Computed values

| compound | symmetry | system | method | remark | ΔE_N (RPBE) [eV] |
|---|---|---|---|---|---|
| EuPb | P4/mmm | (110) slab | RPBE | - | 0.33 |
| Co2TiGa | Fm-3m | (110) surface | RPBE | - | -1.18 |
| Sc3Si2 | P4/mbm | (211) slab | RPBE | - | -2.74 |
| LiSc3Se4 | I4/mmm | (100) surface | RPBE | - | 0.87 |
| ZrMoGe | Pnma | (210) slab | RPBE | - | -1.65 |
| Sr3Rh4Ga4 | I-43m | - | RPBE | +0.31 eV on another face | 0.55 |
| SrCu3Ga2 | Cmcm | - | RPBE | - | 0.51 |
| TiZnAl2 | P4/mmm | (111) surface | RPBE | - | -1.35 |
| MgPdIn3 | P2_1/c | (100) slab | RPBE | relaxed again to a volume 9% larger than its try's | 1.21 |
| GaTi4N3 | P63/mmc | (10-10) surface | RPBE | - | -1.18 |
| Ta4Ni2C | Fd-3m | (111) slab | RPBE | - | -2.30 |
| Eu3InO | Pm-3m | (100) slab | RPBE | - | -0.90 |
| BaCu | P6_3/mmc | (0001) slab | RPBE | - | -0.04 |
| Zr2TiC3 | P-3m1 | (10-12) slab | RPBE | - | -0.40 |
| Y4GeS3 | R-3m | (01-18) slab | RPBE | - | -0.02 |
| SrNiAl4 | Cmcm | (010) slab | RPBE | - | -1.12 |